CoPd3 (100) [I4/mmm], 5.7 Å thin film
functional: GGA-PBEsol
surface energy γ: 2.06 J m⁻²

CoPd2 (100) [C2/m], 19.4 Å thin film
functional: HSE
remark: doubtful: it includes the strain energy of another functional's geometry
surface energy γ: 1.47 J m⁻²

ZrTiGe [I4/mmm], (001) surface, 22.3 Å film
functional: PET-OMat-S (machine-learned potential)
surface energy γ: 1.41 J m⁻²

TaNiSi (10-10) [P-62m], 21.2 Å thin film
functional: SevenNet-l3i5 (machine-learned potential)
surface energy γ: 2.51 J m⁻²

Sr3In4Al2 (010) [C2/m], 7.3 Å thin film
functional: vdW-DF
remark: doubtful: it includes the strain energy of another functional's geometry
surface energy γ: 0.67 J m⁻²

MnCuGa (11-20) [P-6m2], 8.1 Å thin film
functional: HSE
remark: doubtful: it includes the strain energy of another functional's geometry
surface energy γ: 1.18 J m⁻²

LiCl [P42/mnm], (110) surface, 11.6 Å film
functional: HSE
surface energy γ: 0.52 J m⁻²

HfTiAsP (11-20) [P-3m1], 9.0 Å thin film
functional: HSE
remark: doubtful: it includes the strain energy of another functional's geometry
surface energy γ: 1.79 J m⁻²

BaNi3 (11-20) [R-3m], 12.2 Å thin film
functional: r²SCAN+rVV10
surface energy γ: 1.44 J m⁻²

pyrite-type FeTe2 (001) [Pa-3], 15.4 Å thin film
functional: PET-OMat-S (machine-learned potential)
surface energy γ: 0.65 J m⁻²

Zn2OS (110) [I-42d], 3.5 Å thin film
functional: r²SCAN
surface energy γ: 0.49 J m⁻²

PbHg4Se5 (100) [Imm2], 6.6 Å thin film
functional: HSE
surface energy γ: 0.16 J m⁻²

CaNi2Ga [P63/mmc], (10-10) surface, 10.6 Å film
functional: HSE
remark: doubtful: it includes the strain energy of another functional's geometry
surface energy γ: 1.54 J m⁻²

La5As4S (110) [I4/mmm], 12.1 Å thin film
functional: PET-OMat-S (machine-learned potential)
surface energy γ: 0.56 J m⁻²

TiW4 [I4/m], (100) surface, 10.6 Å film
functional: DFT-LDA
remark: doubtful: it includes the strain energy of another functional's geometry
surface energy γ: 3.98 J m⁻²

Ga2AlBAs4 (010) [Cm], 3.8 Å thin film
functional: DFT-LDA
remark: doubtful: it includes the strain energy of another functional's geometry
surface energy γ: 0.65 J m⁻²

ScHfCoZn (110) [P4mm], 6.7 Å thin film
functional: r²SCAN
surface energy γ: 1.78 J m⁻²

Sc4Pd2CuIn (10-10) [R-3m], 5.4 Å thin film
functional: HSE12
remark: doubtful: it includes the strain energy of another functional's geometry
surface energy γ: 1.41 J m⁻²

Hf2TiCrN4 (100) [I-4m2], 6.6 Å thin film
functional: HSE
remark: doubtful: it includes the strain energy of another functional's geometry
surface energy γ: 1.13 J m⁻²

Cu2CdSiS3Se (010) [Cm], 3.9 Å thin film
functional: DFT-LDA
remark: doubtful: it includes the strain energy of another functional's geometry
surface energy γ: 0.72 J m⁻²

ordered In0.5Al0.5Se (110) [P-1], 14.1 Å thin film
functional: HSE
remark: doubtful: it includes the strain energy of another functional's geometry
surface energy γ: 0.30 J m⁻²

Mg2Ag2In [P4/mbm], (100) surface, 3.8 Å film
functional: GGA-PBEsol
surface energy γ: 0.93 J m⁻²

Au4Ag3Sn2 [C2/m], (100) surface, 13.1 Å film
functional: r²SCAN
surface energy γ: 0.69 J m⁻²

MgSc2Au4In (11-20) [R-3m], 7.0 Å thin film
functional: r²SCAN
surface energy γ: 1.08 J m⁻²